Simulation summary

When Ni (fcc, Fm-3m) is measured, the vacancy formation energy is 1.79 eV. Within GGA-PBE, a neutral lattice vacancy (V_Ni) in fcc Ni (27-atom supercell, referenced to the pure elements) is found to have an E_f of 1.5 eV.